Calculated properties

| Compound | System | Method | Remark | Binding energy of 2 H atoms relative to separate interstitials 5.8 Å into amorphous InGaZnO4 (positive if bound), Fermi level at the amorphous InGaZnO4 valence-band edge [eV] | BE (positive if bound) vs. 2 separate interstitial H 5.8 Å into a-InGaZnO4, EF at the a-InGaZnO4 gap centre [eV] | Binding energy (positive if bound) relative to 2 separate atoms of interstitial H 5.8 Å into the amorphous InGaZnO4, Fermi level at the CBM of amorphous InGaZnO4 [eV] |
|---|---|---|---|---|---|---|
| O vacancy with 2 added H atoms near the amorphous HfO2/amorphous InGaZnO4 interface | a-InGaZnO4 side of interface 1, d = 0.8 Å | DFT-HSE06 | one site in one model; a nearby site is lower; a lower state of another sort isn't counted; includes a wider rearrangement of the stack; a lower structure may be missing; the passivant doesn't stay bonded at the defect; not checked against measurements | -0.59 | -0.59 | -0.59 |